Compound; Case; Theory; Remark; Result
α-cristobalite SiO₂(101) with 4.9 ≡Si-OH per nm² (one OH per surface Si bearing it); "etch step (*O)SiF3 + HF(g) + HF(g) → *OH + HF(g) + SiF4(g) (HF breaking the last Si-O back bond, with a second HF as the proton's relay; once the site has reacted with 2 HF), 1.63 nm² cell"; HSE06-D3(BJ)//r2SCAN+rVV10; "r2SCAN+rVV10 missed its lab check on barriers; a higher saddle may lie on the way; the saddle covers only a later part of the step; the saddle covers only part of the step"; backward barrier from the adsorbed product state 1.10 eV
adsorbate-free Si₀.₅Ge₀.₅(100)-p(2×2) (buckled dimers); "etch step (*Ge)2(*SiCl)GeCl → (*Ge)2GeCl2 + *Si (Cl moving from its neighbour; once the site has reacted with 1 Cl2), 1.22 nm² cell"; RPBE//r2SCAN+rVV10; "r2SCAN+rVV10 missed its lab check on barriers; one random arrangement of the alloy; other bonds change too; the product isn't quite the equation's"; energy barrier for the reverse reaction 1.72 eV
F-covered Si(110) with one adatom bound to each topmost Si; etch step (*Si)(*SiF)2SiF + F2(g) → (*Si)(*SiF)SiF2 + *SiF2 (F2 breaking the Si-Si chain bond), 1.25 nm² cell; HSE06-D3(BJ)//r2SCAN+rVV10 with a CCSD(T) cluster correction; "r2SCAN+rVV10 missed its lab check on barriers; a lower path may exist; for an etchant aimed at that atom, though a free one may go elsewhere; the molecule's second half may instead land elsewhere or escape"; energy barrier for the reverse reaction 7.30 eV
F/NH-terminated a-Si₃N₄ (4.3 F/nm², 4.3 NH/nm²); etch step (*N)2(*NH)SiF + H2O(g) → (*N)2SiF(OH)···*NH2 (H2O adding across the Si-N back bond (to *NH)), at the Si that starts bonded to F at 1.59, N at 1.69, N at 1.80 and N at 1.84 Å, 1.16 nm² cell; HSE06-D3(BJ)//r2SCAN+rVV10; "r2SCAN+rVV10 missed its lab check on barriers; its edge-sharing tetrahedra may be unusually reactive; one patch of a glass that a learned potential made; one site of one small amorphous model; other bonds change too; the surface is metastable, as it has a lower form"; energy barrier for the reverse reaction 3.79 eV
hydroxylated m-ZrO₂(-111) with 4.5 bridging OH groups per nm²; "reaction (O)2Zr(NMe2)2* + H2O → (O)2Zr(NMe2)(OH)* + HNMe2 (co-reactant's ligand exchange; following O-H* + Zr(NMe2)4 → O-Zr(NMe2)3* + HNMe2 and then O-H* + O-Zr(NMe2)3* → (O)2Zr(NMe2)2* + HNMe2; the grafted Zr is bonded to four O of the surface), 1.33 nm² cell"; RPBE//r2SCAN+rVV10; "r2SCAN+rVV10 missed its lab check on barriers; a higher saddle may lie on the way; the saddle covers only a later part of the step; the saddle covers only part of the step"; reverse barrier from an intermediate 0.29 eV
Ge(100)-(2×1), with one Cl on each dimer atom; etch step (*Ge)2(*GeCl)GeCl + NH3(g) → (*Ge)2(*GeCl)Ge(NH2) + HCl(g) (NH3 replacing Cl), 1.28 nm² cell; HSE06-D3(BJ)//r2SCAN+rVV10 with a ωB97M-V cluster correction; "r2SCAN+rVV10 missed its lab check on barriers; the saddle may be that of another motion"; backward barrier from the surface-bound products 0.12 eV
nitrogen vacancy near the HfO₂/GaN(0001) interface; 0.9 Å into the GaN from interface 2, the N face, (000-1), of GaN against HfO2, total charge +2, reaction: H in the N vacancy → the vacancy + H on a nearby anion; DFT (r2SCAN); "one path at one site in one model; the products have a lower arrangement; not checked against measurements"; "barrier height for the reverse reaction 1.07 eV; energy difference between final and initial states, E_f − Ei 0.92 eV"
a regular As-As bond near the interface of Al2O3 on As-terminated In0.5Ga0.5As(001); 1.2 Å into the In0.5Ga0.5As from interface 1, the upper As-terminated (001) face of In0.5Ga0.5As against Al2O3, total charge 0, reaction: among the atoms of As-As + NH3, a step that breaks As-Al, O-Al and N-H and forms As-H; r2SCAN+rVV10; "one path at one site in one model; a more direct path may be much lower; the products have a lower arrangement; not checked against measurements"; barrier height for the reverse reaction 1.01 eV
SiO2 on Si(001); Si dangling bond (backed by three Si, a centre of the Pb family) near the interface, 0.9 Å into the Si from interface 1, total charge 0, reaction: Si• + H2 → Si-H + H; LC-ωPBE; "one path at one site in one model; the released atom ends up bonded, not free; the products have a lower arrangement; the same calculation in HSE06 missed its lab check"; "barrier height for the reverse reaction 0.81 eV; energy difference between final and initial states, E_f − Ei 0.01 eV"
AlN (0001) face covered with adsorbed hydrogen; "reaction H2O(g) + H* → OH* + H2(g) (exchange with a surface group; the molecule's H atom bonds to the surface group's H atom, and the rest of the molecule stays on the surface) at a surface Al atom, H on three top atoms in four, 1.00 nm² cell"; RPBE//r2SCAN+rVV10; "not checked against measurements; a higher saddle may lie on the way; the saddle covers only a later part of the step; the saddle covers only part of the step; the saddle may be that of another motion"; backward barrier from the adsorbed products 0.05 eV
oxygen vacancy near the a-HfO₂/a-SiO₂ interface (model 2); 1.2 Å into the amorphous SiO2 from interface 1, total charge 0, reaction: Si-Si + HF → Si-F + H-Si; hybrid DFT (HSE06); "one path at one site in one model; an end point may not be fully relaxed; may include a change elsewhere in the stack; the products have a lower arrangement; not checked against measurements"; barrier height for the reverse reaction 1.97 eV